Calculated properties

The reaction Si-C + HCl → Si-Cl + H-C of one molecule with one Si-C bond in hydrogenated amorphous silicon carbonitride (a-SiCN:H, 39 at.% H, Si36N22C28H54 cell) (at one 1.89 Å bond picked for a low transition state and for a low product, with the attacked Si bonded to 1 H, 1 N and 2 C, and the leaving C to 1 H and 3 Si at angles of 90°, 110° and 146° to the bond) was studied in r2SCAN+rVV10 (remark: the glass is a bond-switching model; the highest of 2 saddles), where its zero-point correction to the transition-state energy (relative to the free gas and the empty glass) equals 0.09 eV.
Within r2SCAN+rVV10, a single Pd adatom on Ru(0001), with a full layer of H in fcc hollows (including any reaction with the surface) (remark: this method missed its lab check; it reacts with the surface, and a lower structure may well be missing) is found to have a binding energy against the free atom (positive if bound) of 3.40 eV.